crystal, symmetry, case, method, remark, result
Sn₃ZrS₈, -, "two-dimensional crystal, +2.4% biaxial strain in its plane", PBE, -, electron effective mass m* 0.39 m_0
tetragonal HfSiO₄, "I4₁/amd, tetragonal", -, HSE06, -, theoretical direct band gap 7.662 eV
MoV₂O₈, -, "two-dimensional crystal, +1% uniaxial strain along a shortest lattice vector", PBEsol, doubtful, EA 7.18 eV
orthorhombic Ir₃TiO₈, "Cmmm, orthorhombic", +2% uniaxial strain along [001], PBEsol, -, lattice parameter a 6.341 Å; b lattice parameter 6.368 Å; lattice constant c 6.333 Å; ρ 9.774 g/cm³; average nearest-neighbor distance ⟨d_NN⟩ 1.960 Å; shortest Ti–neighbor distance in the first coordination shell 1.958 Å
Th2Ag, I4/mcm, -, PET-OMat-S (machine-learned potential), -, lowest q = 0 optical phonon frequency ν_opt (minus sign if imaginary) 47.94 cm-1
orthorhombic SnCuAg₂, "Pmn2₁, orthorhombic", at 20 GPa, PBEsol, -, V/N 14.8 Å^3/atom
ZnTiWO6, Cm, "+2% uniaxial strain along [100], other dimensions held", LDA, doubtful, direction-averaged hole mass m_h (harmonic mean) 1.947 m_0
GeHf5N8, I-4, -, LDA, -, ρ 10.31 g/cm³; average nearest-neighbor distance ⟨d_NN⟩ 1.963 Å; lattice parameter a 7.309 Å; lattice constant c 6.498 Å; mean bond length between the Hf site and its 4 nearest neighbours 2.092 Å